DFT results

Compound; Symmetry; Case; Method; Remark; Result
T′-PdLa₂O₄; -; species: H2O; DFT-r2SCAN; -; "energy liberated on incorporation of H₂O 1.31 eV per molecule; gravimetric H₂O uptake in the first step 2.0 %"
cubic nickel diphosphide; -; selenium interstitial (Seᵢ); DFT-r2SCAN; with the framework broken; single-atom selenium binding energy in the host -3.61 eV
SnZrSe₄; P-3m1, #164; -; DFT-r2SCAN; -; "calculated density 5.33 g cm⁻³; cohesive energy of the solid 4.17 eV atom⁻¹"
B32 InNa (111) surface; -; -; r2SCAN+rVV10; -; vacuum work function 2.6 eV